DFT results

With rev-vdW-DF2, we obtain for a 2D slab of CdI2-type hafnium diselenide (2 layers) an E_vac − E_VBM of 5.63 eV.
With r²SCAN, we obtain for a (100) surface slab of intermetallic WIr (about 11 Å thick) a computed Eg of 0.00 eV.
With LDA, we obtain for the (010) surface of Hg4S2SeTe in Cm (10.8 Å film) a computed Eg of 0.68 eV.
With r²SCAN, we obtain for substitutional Al on the Ga site (site 6 of 6) in AsGa6Sb5 in Cm (1 in 18) an a of 15.92 Å, a lattice constant b of 4.276 Å, a unit-cell edge length c of 10.20 Å, a mean dopant-site bond length (CN = 4) of 2.668 Å and an atomic volume change ΔΩ/Ω0 of 0.004 %.